TASK on r²SCAN geometries run on Ti-substituted R3m InGaZnO₄ (In-site fraction 6.25%, dopant density 7.7×10²⁰ cm⁻³), crystal with Ga and Zn in separate layers, periodic array of neutral dopants, at the undoped r2SCAN lattice, no spin-orbit coupling (remark: not checked against measurements; one dopant per cell can't show mixed charge states; dopant states pin the Fermi level, so the carrier count is an estimate) finished: free-electron count per dopant = 0.71
HSE06 on r²SCAN geometries run on amorphous InGaZnO4, Zn atom (bonded to 5 O; 3.38 Å from the defect) at interstitial H (charge -1; as H on metal; nearest metals Ga at 1.7 Å, Zn at 1.7 Å, Zn at 2.8 Å, Ga at 3.1 Å and Zn at 3.2 Å) (remark: such values missed their lab check; a learned potential made the glass; usually not the lowest form at this charge) finished: zinc-67 quadrupolar coupling C_Q = -8.4 MHz
transition-state theory on ωB97M-V//r²SCAN+rVV10 run on amorphous SiO₂ film surface with an areal OH density of 4.1/nm², reaction O-H* + MoO2Cl2 → O-MoO2Cl* + HCl at a full inhibitor layer of butanoic acid (bound by nPrCOOH + OH* → C4H7O2* + H2O; 3.4 per nm²), less one molecule per cell,, 1.45 nm² cell, gas at 10 Pa (remark: not checked against measurements; one patch of a glass that a learned potential made; the slab has a lower form; with estimated vibrations) finished: lg(r_net / s⁻¹) per site, competing pathways excluded, T = 250 °C = 2.3, lg(r_net / s⁻¹) per site, competing pathways excluded, T = 400 °C = 1.6, lg(r_net / s⁻¹) per site, competing pathways excluded, T = 550 °C = 1.2
r²SCAN on r²SCAN+rVV10 geometries run on amorphous Si₃N₄ (NH₂: 4.3 nm⁻², NH: 4.3 nm⁻²), reacted InMe3 (split into C2H6In (on N) and CH3 (on Si)), coverage 0.86 per nm² (remark: one small patch, and a learned potential made the glass; the surface is metastable, as it has a lower form; other products may be lower) finished: adsorbate-induced vacuum level shift relative to the adsorbate-free surface = -0.02 eV